Simulation summary

compound; space group; case; theory; density of states within about 0.4 eV of the Fermi level [states/eV per atom]
Mg4P2Se; P4/mmm, tetragonal; Cl_Se defect, 1 out of 4; LDA; 0.346